Simulation summary

CuAlI4 in I-4, tetragonal; LDA (VWN); theoretical smallest direct gap: 2.445 eV
Rb2CdI3Cl in Immm, orthorhombic; r²SCAN+D3(BJ); theoretical smallest direct gap: 2.529 eV